1. 2×1-reconstructed clean Si(001), reaction Si4H10(g) → Si2H5* + Si2H5* (dissociative adsorption; the two halves go to facing atoms of two dimer rows) at whichever two nearby dimer atoms give the lowest path (bare Si and bare Si), slab model with a 2.36 nm² lateral cell: transition-state theory on r2SCAN+rVV10 (remark: this method missed its lab check on barriers; a lower path may exist; a state with two lone dangling bonds may have a lower, spin-polarized form) log10(k/s⁻¹) from the adsorbed state at 400 °C 8.7, log10(k/s⁻¹) from the adsorbed state at 600 °C 9.6, log10(k/s⁻¹) from the adsorbed state at 800 °C 10.2, log10(k/s⁻¹) from the adsorbed state at 1000 °C 10.5
2. clean Si(001)-2×1, with its top layer of Ge, reaction N (adatom) + Ge (top layer) → N (top layer) + Ge (adatom) (an adatom's exchange into the top layer), 2.36 nm² cell: transition-state theory on RPBE//r2SCAN+rVV10 (remark: not checked against measurements) decadic logarithm of the kinetic constant for passing over the barrier, k in s⁻¹, at 400 °C 10.1, decadic logarithm of the kinetic constant for passing over the barrier, k in s⁻¹, at 600 °C 10.6, decadic logarithm of the kinetic constant for passing over the barrier, k in s⁻¹, at 800 °C 11.0, decadic logarithm of the kinetic constant for passing over the barrier, k in s⁻¹, at 1000 °C 11.2
3. low-cristobalite SiO₂(101) carrying 4.9 single silanol (≡Si–OH) sites per nm², etch step (*O)3Ge(OH) + HF(g) + H2O(g) → (*O)3GeF + H2O(g) + H2O(g) (HF replacing OH, with H2O as the proton's relay; Ge in place of the reacting Si atom), simulation box with 1.63 nm² in-plane area: transition-state theory on HSE06-D3(BJ)//r2SCAN+rVV10 with a CCSD(T) cluster correction (remark: r2SCAN+rVV10 missed its lab check on barriers; a lower path may exist; the products lie above the transition state) log10(k/s⁻¹) for barrier crossing from the adsorbed state at 25 °C -3.1, log10(k/s⁻¹) for barrier crossing from the adsorbed state at 250 °C 3.4, log10(k/s⁻¹) for barrier crossing from the adsorbed state at 600 °C 6.7
4. Si₀.₅Ge₀.₅(100) with each Si–Ge dimer capped by OH at Si and H at Ge, alternating sides along the row, etch step (*Ge)(*GeH)(*Si)Si(OH) + H2O(g) + H2O(g) → (*GeH)(*Si)Si(OH)2 + *GeH + H2O(g) (H2O breaking the Si-Ge back bond, with a second H2O as the proton's relay), Si site with initial bond lengths Si–O 1.66 Å, Si–Si 2.36 Å, Si–Ge 2.39 and 2.47 Å, cleavage of the 2.39 Å bond, 1.22 nm² surface cell: transition-state theory on r2SCAN+rVV10 (remark: this method missed its lab check on barriers; a higher saddle may lie on the way; a lower path may exist; one random arrangement of the alloy) log10(k/s⁻¹) for barrier crossing from the adsorbed state at 25 °C -15.0, log10(k/s⁻¹) for barrier crossing from the adsorbed state at 250 °C -3.9, log10(k/s⁻¹) for barrier crossing from the adsorbed state at 600 °C 2.0
5. 2×1-reconstructed clean Si(001) surface at −1.5% biaxial in-plane strain, reaction P (adatom) + Si (top layer) → P (top layer) + Si (adatom) (an adatom's exchange into the top layer), slab model with a 2.29 nm² lateral cell: transition-state theory on RPBE//r2SCAN+rVV10 (remark: not checked against measurements) decadic logarithm of the kinetic constant for passing over the barrier, k in s⁻¹, at 400 °C 5.8, decadic logarithm of the kinetic constant for passing over the barrier, k in s⁻¹, at 600 °C 7.5, decadic logarithm of the kinetic constant for passing over the barrier, k in s⁻¹, at 800 °C 8.6, decadic logarithm of the kinetic constant for passing over the barrier, k in s⁻¹, at 1000 °C 9.3